Relaxed structures from a DFT study of these cases, among others:
- the reaction NH2(surface) + HF(g) → F(surface) + NH3(g) on GaN(0001), with NH2 on three in four of the top Ga atoms and NH3 on the rest, after replacing 1.0 NH2 per nm² by F
- the reaction NH2(surface) + 1/2 F2(g) → F(surface) + 1/2 N2(g) + H2(g) on GaN(0001), with NH2 on three in four of the top Ga atoms and NH3 on the rest, after replacing 1.0 NH2 per nm² by F
- the reaction NH2(surface) + HF(g) → F(surface) + NH3(g) on GaN(0001), with NH2 on three in four of the top Ga atoms and NH3 on the rest, after replacing 2.9 NH2 per nm² by F
- the reaction NH2(surface) + 1/2 F2(g) → F(surface) + 1/2 N2(g) + H2(g) on GaN(0001), with NH2 on three in four of the top Ga atoms and NH3 on the rest, after replacing 2.9 NH2 per nm² by F
- the removal of one surface atom as GaF3(g) on GaN(0001), with NH2 on three in four of the top Ga atoms and NH3 on the rest, after replacing 2.9 NH2 per nm² by F
- the reaction NH2(surface) + HF(g) → F(surface) + NH3(g) on GaN(0001), with NH2 on three in four of the top Ga atoms and NH3 on the rest, after replacing 5.7 NH2 per nm² by F
- the reaction NH2(surface) + 1/2 F2(g) → F(surface) + 1/2 N2(g) + H2(g) on GaN(0001), with NH2 on three in four of the top Ga atoms and NH3 on the rest, after replacing 5.7 NH2 per nm² by F
- the removal of one surface atom as GaF3(g) on GaN(0001), with NH2 on three in four of the top Ga atoms and NH3 on the rest, after replacing 5.7 NH2 per nm² by F

They can include metastable forms and reference structures, such as a clean host or a free molecule. Learned potentials proposed many of the starting structures, and made any amorphous part.

The surface at one coverage (FGa48H34N59), relaxed in r2SCAN+rVV10 with the first 57 atoms held:
142
Lattice="11.0056 0 0 -5.5028 9.5311 0 0 0 31" pbc="T T F"
H 1.828 0.011 2
H -0.904 1.588 2
H 1.828 3.165 2
H 7.331 3.188 2
H 4.598 4.766 2
H 7.33 6.342 2
H 1.828 6.365 2
H -0.904 7.942 2
H 1.828 9.52 2
N 7.339 0.003 3.02
N 4.586 1.588 2.954
N 10.085 1.588 3.02
N 1.836 3.18 3.02
N 7.339 3.174 3.02
N -0.917 4.766 2.954
N 4.582 4.766 3.02
N -3.667 6.357 3.02
N 1.836 6.351 3.02
N -0.921 7.943 3.02
N 4.586 7.943 2.954
N -3.667 9.528 3.02
Ga 3.708 0.068 3.603
Ga 0.917 1.588 3.64
Ga 6.342 1.589 3.604
Ga 3.708 3.109 3.603
Ga -1.795 3.245 3.604
Ga 0.839 4.766 3.603
Ga 6.42 4.766 3.64
Ga -1.795 6.286 3.603
Ga 3.708 6.422 3.603
Ga 0.917 7.943 3.64
Ga 6.342 7.943 3.603
Ga 3.708 9.463 3.604
N 3.668 0 5.56
N 9.171 0 5.56
N 0.917 1.589 5.56
N 6.42 1.589 5.56
N -1.834 3.177 5.56
N 3.668 3.177 5.56
N 0.917 4.766 5.56
N 6.42 4.766 5.56
N -1.834 6.354 5.56
N 3.668 6.354 5.56
N -4.586 7.943 5.56
N 0.917 7.943 5.56
Ga 1.834 0 6.198
Ga 7.337 0 6.198
Ga -0.917 1.589 6.198
Ga 4.586 1.589 6.198
Ga 1.834 3.177 6.198
Ga 7.337 3.177 6.198
Ga -0.917 4.766 6.198
Ga 4.586 4.766 6.198
Ga -3.669 6.354 6.198
Ga 1.834 6.354 6.198
Ga -0.917 7.943 6.198
Ga 4.586 7.943 6.198
N 1.833 0.002 8.135
N -0.914 1.587 8.145
N 4.587 1.59 8.147
N 1.832 3.176 8.136
N 7.337 3.182 8.141
N -0.917 4.769 8.143
N 4.59 4.76 8.141
N 7.331 6.349 8.139
N 1.835 6.36 8.138
N -0.912 7.942 8.137
N 4.585 7.939 8.146
N 1.829 9.53 8.14
Ga 0.926 1.589 8.79
Ga 6.426 1.593 8.791
Ga -1.836 3.181 8.778
Ga 3.662 3.18 8.79
Ga 0.923 4.77 8.782
Ga 6.418 4.764 8.81
Ga 3.668 6.342 8.788
Ga -1.84 6.362 8.782
Ga -4.58 7.943 8.783
Ga 0.917 7.943 8.806
Ga -1.835 9.526 8.781
Ga 3.66 9.526 8.776
N 0.924 1.59 10.733
N 6.429 1.599 10.737
N -1.825 3.18 10.731
N 3.652 3.175 10.736
N 0.927 4.774 10.718
N 6.421 4.76 10.749
N 3.673 6.335 10.732
N -1.844 6.364 10.72
N -4.579 7.947 10.725
N 0.919 7.947 10.743
N -1.843 9.523 10.718
N 3.659 9.526 10.731
Ga -0.911 1.581 11.286
Ga 4.581 1.58 11.292
Ga -0.908 4.785 11.294
Ga 4.589 7.932 11.29
Ga 1.833 0.004 11.405
Ga 7.323 0.003 11.415
Ga 1.826 3.185 11.409
Ga 7.349 3.188 11.417
Ga 4.593 4.745 11.414
Ga 1.838 6.364 11.404
Ga 7.33 6.354 11.403
Ga -0.916 7.943 11.396
F 10.095 1.538 13.136
N 7.206 0.028 13.319
N 1.914 0.054 13.314
N 4.59 1.555 13.279
N 1.645 3.29 13.31
N 7.594 3.299 13.302
N 4.631 4.513 13.312
N -0.897 4.888 13.279
N 1.956 6.42 13.313
N 7.195 6.378 13.313
N -0.914 7.855 13.308
N 4.574 7.854 13.286
H -0.908 5.896 13.534
H 5.431 1.039 13.585
H 3.732 1.08 13.6
H 4.625 2.547 13.58
H 0.957 2.607 13.615
H 8.258 2.597 13.616
H -1.745 4.422 13.626
H -0.046 4.439 13.637
H 7.318 5.407 13.608
H 1.917 5.452 13.636
H 3.712 7.343 13.562
H 5.425 7.337 13.574
H -0.124 8.407 13.643
H 1.194 0.678 13.666
H 7.861 0.698 13.71
H 3.783 4.866 13.744
H 5.375 5.072 13.72
H -3.01 6.849 13.723
H 1.105 6.828 13.694
H -1.721 8.366 13.662
H -3.818 8.678 13.71
H 1.977 8.66 13.705
H 4.575 8.789 13.687
H 2.491 3.077 13.825
H 6.749 3.187 13.851

The surface at one coverage (FGa48H34N59), relaxed in r2SCAN+rVV10 with the first 57 atoms held:
142
Lattice="11.0056 0 0 -5.5028 9.5311 0 0 0 31" pbc="T T F"
H 1.828 0.011 2
H -0.904 1.588 2
H 1.828 3.165 2
H 7.331 3.188 2
H 4.598 4.766 2
H 7.33 6.342 2
H 1.828 6.365 2
H -0.904 7.942 2
H 1.828 9.52 2
N 7.339 0.003 3.02
N 4.586 1.588 2.954
N 10.085 1.588 3.02
N 1.836 3.18 3.02
N 7.339 3.174 3.02
N -0.917 4.766 2.954
N 4.582 4.766 3.02
N -3.667 6.357 3.02
N 1.836 6.351 3.02
N -0.921 7.943 3.02
N 4.586 7.943 2.954
N -3.667 9.528 3.02
Ga 3.708 0.068 3.603
Ga 0.917 1.588 3.64
Ga 6.342 1.589 3.604
Ga 3.708 3.109 3.603
Ga -1.795 3.245 3.604
Ga 0.839 4.766 3.603
Ga 6.42 4.766 3.64
Ga -1.795 6.286 3.603
Ga 3.708 6.422 3.603
Ga 0.917 7.943 3.64
Ga 6.342 7.943 3.603
Ga 3.708 9.463 3.604
N 3.668 0 5.56
N 9.171 0 5.56
N 0.917 1.589 5.56
N 6.42 1.589 5.56
N -1.834 3.177 5.56
N 3.668 3.177 5.56
N 0.917 4.766 5.56
N 6.42 4.766 5.56
N -1.834 6.354 5.56
N 3.668 6.354 5.56
N -4.586 7.943 5.56
N 0.917 7.943 5.56
Ga 1.834 0 6.198
Ga 7.337 0 6.198
Ga -0.917 1.589 6.198
Ga 4.586 1.589 6.198
Ga 1.834 3.177 6.198
Ga 7.337 3.177 6.198
Ga -0.917 4.766 6.198
Ga 4.586 4.766 6.198
Ga -3.669 6.354 6.198
Ga 1.834 6.354 6.198
Ga -0.917 7.943 6.198
Ga 4.586 7.943 6.198
N 1.834 0.003 8.145
N -0.915 1.587 8.136
N 4.589 1.59 8.146
N 1.833 3.175 8.135
N 7.339 3.184 8.141
N -0.919 4.766 8.147
N 4.593 4.763 8.139
N 1.832 6.359 8.137
N 7.333 6.351 8.141
N -0.914 7.939 8.141
N 4.583 7.941 8.143
N 1.828 9.529 8.138
Ga 9.164 0.003 8.781
Ga 0.912 1.596 8.791
Ga 6.431 1.594 8.788
Ga 3.665 3.182 8.783
Ga 9.172 3.17 8.79
Ga 0.922 4.767 8.781
Ga 6.422 4.765 8.81
Ga 3.665 6.345 8.782
Ga -1.841 6.357 8.791
Ga 0.917 7.943 8.805
Ga 6.418 7.939 8.778
Ga -1.826 9.527 8.776
N 9.159 0.004 10.717
N 0.912 1.593 10.734
N 6.434 1.602 10.732
N -1.824 3.163 10.736
N 3.662 3.181 10.725
N 0.928 4.762 10.718
N 6.424 4.769 10.75
N 3.665 6.34 10.72
N -1.848 6.356 10.738
N 0.913 7.942 10.743
N 6.413 7.949 10.732
N -1.825 9.526 10.731
Ga 1.838 0.009 11.287
Ga 4.593 1.597 11.289
Ga -0.908 4.765 11.292
Ga 4.564 7.941 11.294
Ga 10.086 1.577 11.41
Ga 1.831 3.174 11.405
Ga 7.351 3.193 11.413
Ga 4.589 4.76 11.403
Ga 1.833 6.355 11.396
Ga 7.322 6.359 11.417
Ga -0.912 7.929 11.415
Ga 1.824 9.53 11.403
F 1.876 0.032 13.137
N 7.22 0.076 13.313
N 10.081 1.367 13.31
N 4.668 1.622 13.285
N 1.75 3.218 13.314
N 7.532 3.338 13.313
N 4.636 4.635 13.313
N -0.891 4.779 13.28
N 1.906 6.404 13.308
N 7.105 6.516 13.303
N -0.877 7.814 13.32
N 4.47 7.903 13.278
H 3.601 7.394 13.535
H 8.083 0.519 13.633
H 0.013 1.138 13.627
H 5.543 1.131 13.56
H 4.691 2.617 13.575
H -1.767 4.31 13.577
H -0.05 4.272 13.598
H 5.416 5.228 13.606
H -0.864 5.763 13.59
H 1.031 6.809 13.638
H -3.632 7.446 13.615
H 5.295 7.4 13.628
H 4.437 8.867 13.63
H 3.857 1.155 13.685
H 1.584 2.28 13.666
H 7.618 2.423 13.744
H 2.648 3.487 13.707
H 6.683 3.727 13.714
H 3.829 5.096 13.723
H 1.869 5.451 13.666
H -1.786 8.038 13.71
H -0.24 8.505 13.707
H 1.782 8.667 13.694
H -1.198 2.197 13.823
H -3.374 5.847 13.853

The surface at one coverage (F3Ga48H30N57), relaxed in r2SCAN+rVV10 with the first 57 atoms held:
138
Lattice="11.0056 0 0 -5.5028 9.5311 0 0 0 31" pbc="T T F"
H 1.828 0.011 2
H -0.904 1.588 2
H 1.828 3.165 2
H 7.331 3.188 2
H 4.598 4.766 2
H 7.33 6.342 2
H 1.828 6.365 2
H -0.904 7.942 2
H 1.828 9.52 2
N 7.339 0.003 3.02
N 4.586 1.588 2.954
N 10.085 1.588 3.02
N 1.836 3.18 3.02
N 7.339 3.174 3.02
N -0.917 4.766 2.954
N 4.582 4.766 3.02
N -3.667 6.357 3.02
N 1.836 6.351 3.02
N -0.921 7.943 3.02
N 4.586 7.943 2.954
N -3.667 9.528 3.02
Ga 3.708 0.068 3.603
Ga 0.917 1.588 3.64
Ga 6.342 1.589 3.604
Ga 3.708 3.109 3.603
Ga -1.795 3.245 3.604
Ga 0.839 4.766 3.603
Ga 6.42 4.766 3.64
Ga -1.795 6.286 3.603
Ga 3.708 6.422 3.603
Ga 0.917 7.943 3.64
Ga 6.342 7.943 3.603
Ga 3.708 9.463 3.604
N 3.668 0 5.56
N 9.171 0 5.56
N 0.917 1.589 5.56
N 6.42 1.589 5.56
N -1.834 3.177 5.56
N 3.668 3.177 5.56
N 0.917 4.766 5.56
N 6.42 4.766 5.56
N -1.834 6.354 5.56
N 3.668 6.354 5.56
N -4.586 7.943 5.56
N 0.917 7.943 5.56
Ga 1.834 0 6.198
Ga 7.337 0 6.198
Ga -0.917 1.589 6.198
Ga 4.586 1.589 6.198
Ga 1.834 3.177 6.198
Ga 7.337 3.177 6.198
Ga -0.917 4.766 6.198
Ga 4.586 4.766 6.198
Ga -3.669 6.354 6.198
Ga 1.834 6.354 6.198
Ga -0.917 7.943 6.198
Ga 4.586 7.943 6.198
N 1.835 0.005 8.141
N -0.912 1.583 8.138
N 4.587 1.591 8.144
N 1.83 3.169 8.137
N 7.337 3.182 8.143
N -0.916 4.764 8.139
N 4.588 4.761 8.135
N 1.836 6.358 8.139
N 7.328 6.353 8.137
N -0.917 7.943 8.141
N 4.589 7.946 8.145
N 1.831 9.529 8.136
Ga 3.666 0.005 8.786
Ga 9.164 0.003 8.792
Ga 0.916 1.585 8.814
Ga 6.423 1.587 8.786
Ga -1.827 3.168 8.776
Ga 3.662 3.179 8.793
Ga 0.922 4.76 8.773
Ga 6.414 4.769 8.8
Ga 3.678 6.349 8.775
Ga -1.846 6.351 8.772
Ga -4.578 7.949 8.795
Ga 0.918 7.947 8.786
N 3.679 0.003 10.735
N 9.153 0 10.731
N 0.914 1.583 10.749
N 6.433 1.59 10.731
N -1.816 3.17 10.723
N 3.655 3.179 10.729
N 0.921 4.768 10.716
N 6.412 4.768 10.74
N -1.853 6.347 10.714
N 3.679 6.346 10.719
N 0.912 7.941 10.732
N -4.574 7.951 10.739
Ga 4.592 1.603 11.331
Ga 7.349 3.184 11.302
Ga -0.916 4.771 11.292
Ga 1.843 6.354 11.295
Ga -0.925 7.931 11.302
Ga 4.586 7.944 11.297
Ga 1.847 0.014 11.426
Ga 10.093 1.57 11.419
Ga 1.822 3.174 11.418
Ga 4.584 4.752 11.426
Ga 7.322 6.353 11.422
Ga 1.826 9.523 11.435
F 7.495 3.253 13.127
F 1.927 6.322 13.124
F -1.001 7.796 13.125
N 2.053 0.154 13.306
N 10.05 1.402 13.317
N 4.679 1.651 13.296
N 1.594 3.238 13.304
N 4.561 4.619 13.314
N -0.828 4.783 13.283
N 7.208 6.342 13.319
N 4.595 7.943 13.289
N 1.574 9.495 13.304
H 0.012 4.209 13.534
H 5.529 1.121 13.577
H 4.713 2.646 13.586
H -0.724 5.741 13.623
H 5.442 7.437 13.602
H 3.757 7.481 13.642
H 1.324 8.567 13.633
H 4.6 8.938 13.586
H 3.83 1.206 13.662
H 9.188 1.82 13.661
H -0.211 1.971 13.715
H 1.892 2.345 13.693
H 2.185 3.945 13.727
H -1.67 4.364 13.673
H 3.761 5.12 13.689
H 5.377 5.061 13.725
H 7.312 5.386 13.651
H -3.028 6.864 13.727
H -2.891 8.921 13.674
H 1.179 0.163 13.822
H 7.856 0.291 13.861

The surface at one coverage (F6Ga48H24N54), relaxed in r2SCAN+rVV10 with the first 57 atoms held:
132
Lattice="11.0056 0 0 -5.5028 9.5311 0 0 0 31" pbc="T T F"
H 1.828 0.011 2
H -0.904 1.588 2
H 1.828 3.165 2
H 7.331 3.188 2
H 4.598 4.766 2
H 7.33 6.342 2
H 1.828 6.365 2
H -0.904 7.942 2
H 1.828 9.52 2
N 7.339 0.003 3.02
N 4.586 1.588 2.954
N 10.085 1.588 3.02
N 1.836 3.18 3.02
N 7.339 3.174 3.02
N -0.917 4.766 2.954
N 4.582 4.766 3.02
N -3.667 6.357 3.02
N 1.836 6.351 3.02
N -0.921 7.943 3.02
N 4.586 7.943 2.954
N -3.667 9.528 3.02
Ga 3.708 0.068 3.603
Ga 0.917 1.588 3.64
Ga 6.342 1.589 3.604
Ga 3.708 3.109 3.603
Ga -1.795 3.245 3.604
Ga 0.839 4.766 3.603
Ga 6.42 4.766 3.64
Ga -1.795 6.286 3.603
Ga 3.708 6.422 3.603
Ga 0.917 7.943 3.64
Ga 6.342 7.943 3.603
Ga 3.708 9.463 3.604
N 3.668 0 5.56
N 9.171 0 5.56
N 0.917 1.589 5.56
N 6.42 1.589 5.56
N -1.834 3.177 5.56
N 3.668 3.177 5.56
N 0.917 4.766 5.56
N 6.42 4.766 5.56
N -1.834 6.354 5.56
N 3.668 6.354 5.56
N -4.586 7.943 5.56
N 0.917 7.943 5.56
Ga 1.834 0 6.198
Ga 7.337 0 6.198
Ga -0.917 1.589 6.198
Ga 4.586 1.589 6.198
Ga 1.834 3.177 6.198
Ga 7.337 3.177 6.198
Ga -0.917 4.766 6.198
Ga 4.586 4.766 6.198
Ga -3.669 6.354 6.198
Ga 1.834 6.354 6.198
Ga -0.917 7.943 6.198
Ga 4.586 7.943 6.198
N 1.836 0.005 8.141
N 7.332 0 8.135
N 4.587 1.588 8.141
N 10.09 1.583 8.14
N 1.83 3.177 8.135
N 7.338 3.182 8.141
N -0.916 4.766 8.141
N 4.587 4.76 8.14
N 1.835 6.359 8.141
N 7.332 6.354 8.135
N -0.916 7.937 8.14
N 4.587 7.943 8.141
Ga 0.918 1.594 8.795
Ga 6.423 1.589 8.789
Ga -1.829 3.175 8.779
Ga 3.659 3.172 8.787
Ga 0.92 4.766 8.789
Ga 6.421 4.771 8.795
Ga -1.844 6.349 8.787
Ga 3.673 6.352 8.779
Ga -4.582 7.943 8.789
Ga 0.918 7.948 8.795
Ga -1.829 9.529 8.779
Ga 3.659 9.526 8.787
N 0.915 1.595 10.733
N 6.424 1.593 10.73
N -1.823 3.173 10.73
N 3.649 3.165 10.729
N 0.921 4.771 10.73
N 6.418 4.772 10.733
N -1.853 6.342 10.729
N 3.68 6.35 10.73
N -4.581 7.948 10.73
N 0.915 7.949 10.733
N -1.823 9.527 10.73
N 3.649 9.519 10.729
Ga 1.838 0.006 11.327
Ga 4.588 1.593 11.334
Ga 10.085 1.57 11.331
Ga 7.341 3.184 11.327
Ga 4.583 4.747 11.33
Ga -0.915 4.77 11.334
Ga 1.838 6.361 11.327
Ga -0.92 7.924 11.33
Ga 4.588 7.947 11.334
Ga 1.821 3.175 11.446
Ga 7.324 6.352 11.446
Ga 1.821 9.529 11.446
F 1.929 0.072 13.13
F 10.043 1.436 13.129
F 7.431 3.249 13.13
F 4.54 4.614 13.129
F 1.928 6.426 13.13
F -0.962 7.79 13.129
N 7.106 0.073 13.311
N 4.655 1.522 13.306
N 1.604 3.25 13.31
N -0.846 4.7 13.306
N 7.107 6.427 13.311
N 4.656 7.876 13.306
H 5.539 0.984 13.532
H 0.037 4.161 13.531
H 5.54 7.339 13.531
H 3.841 1.028 13.675
H 1.552 2.331 13.738
H 4.703 2.463 13.698
H -1.66 4.207 13.676
H 7.053 5.508 13.738
H -0.797 5.641 13.696
H 3.842 7.383 13.676
H 1.552 8.684 13.738
H 4.703 8.818 13.697
H 7.83 0.619 13.77
H 2.327 3.796 13.77
H -3.175 6.971 13.77

The surface at one coverage (F9Ga48H18N51), relaxed in r2SCAN+rVV10 with the first 57 atoms held:
126
Lattice="11.0056 0 0 -5.5028 9.5311 0 0 0 31" pbc="T T F"
H 1.828 0.011 2
H -0.904 1.588 2
H 1.828 3.165 2
H 7.331 3.188 2
H 4.598 4.766 2
H 7.33 6.342 2
H 1.828 6.365 2
H -0.904 7.942 2
H 1.828 9.52 2
N 7.339 0.003 3.02
N 4.586 1.588 2.954
N 10.085 1.588 3.02
N 1.836 3.18 3.02
N 7.339 3.174 3.02
N -0.917 4.766 2.954
N 4.582 4.766 3.02
N -3.667 6.357 3.02
N 1.836 6.351 3.02
N -0.921 7.943 3.02
N 4.586 7.943 2.954
N -3.667 9.528 3.02
Ga 3.708 0.068 3.603
Ga 0.917 1.588 3.64
Ga 6.342 1.589 3.604
Ga 3.708 3.109 3.603
Ga -1.795 3.245 3.604
Ga 0.839 4.766 3.603
Ga 6.42 4.766 3.64
Ga -1.795 6.286 3.603
Ga 3.708 6.422 3.603
Ga 0.917 7.943 3.64
Ga 6.342 7.943 3.603
Ga 3.708 9.463 3.604
N 3.668 0 5.56
N 9.171 0 5.56
N 0.917 1.589 5.56
N 6.42 1.589 5.56
N -1.834 3.177 5.56
N 3.668 3.177 5.56
N 0.917 4.766 5.56
N 6.42 4.766 5.56
N -1.834 6.354 5.56
N 3.668 6.354 5.56
N -4.586 7.943 5.56
N 0.917 7.943 5.56
Ga 1.834 0 6.198
Ga 7.337 0 6.198
Ga -0.917 1.589 6.198
Ga 4.586 1.589 6.198
Ga 1.834 3.177 6.198
Ga 7.337 3.177 6.198
Ga -0.917 4.766 6.198
Ga 4.586 4.766 6.198
Ga -3.669 6.354 6.198
Ga 1.834 6.354 6.198
Ga -0.917 7.943 6.198
Ga 4.586 7.943 6.198
N -0.916 1.594 8.14
N 4.586 1.589 8.141
N 1.839 3.173 8.14
N 7.332 3.175 8.14
N -0.917 4.766 8.141
N 4.587 4.771 8.14
N -3.664 6.35 8.14
N 1.829 6.352 8.14
N -0.916 7.948 8.14
N 4.586 7.943 8.141
N -3.674 9.529 8.14
N 1.839 9.527 8.14
Ga 3.663 0.005 8.787
Ga 9.178 0.002 8.787
Ga 0.917 1.589 8.789
Ga 6.418 1.581 8.787
Ga 3.676 3.179 8.787
Ga 9.166 3.182 8.787
Ga 0.916 4.758 8.787
Ga 6.42 4.766 8.789
Ga -1.827 6.356 8.787
Ga 3.663 6.359 8.787
Ga 0.917 7.943 8.789
Ga 6.418 7.935 8.787
N 3.655 0.013 10.734
N 9.189 0.005 10.734
N 0.917 1.589 10.724
N 6.415 1.57 10.734
N 3.686 3.182 10.734
N 9.158 3.19 10.734
N 0.913 4.747 10.735
N 6.42 4.766 10.723
N -1.816 6.359 10.734
N 3.655 6.367 10.734
N 0.917 7.943 10.724
N 6.415 7.925 10.734
Ga -0.913 1.604 11.355
Ga 4.586 1.589 11.355
Ga 1.846 3.166 11.355
Ga 7.322 3.173 11.355
Ga -0.917 4.766 11.355
Ga 4.589 4.781 11.354
Ga -3.657 6.343 11.355
Ga 1.819 6.35 11.355
Ga 4.586 7.943 11.355
Ga -0.913 7.958 11.355
Ga -3.684 9.527 11.355
Ga 1.846 9.52 11.355
F -0.907 1.761 13.13
F 1.98 3.081 13.13
F 7.183 3.1 13.13
F 4.596 4.937 13.13
F -3.524 6.259 13.13
F 1.681 6.277 13.13
F -0.907 8.114 13.13
F 1.979 9.435 13.13
F -3.822 9.453 13.13
N 4.584 1.589 13.338
N -0.92 4.766 13.338
N 4.584 7.942 13.338
H 4.591 0.623 13.681
H 3.742 2.065 13.678
H 5.415 2.079 13.681
H -0.913 3.8 13.68
H -1.761 5.242 13.678
H -0.088 5.255 13.682
H 4.593 6.976 13.68
H 3.743 8.418 13.679
H 5.416 8.433 13.681
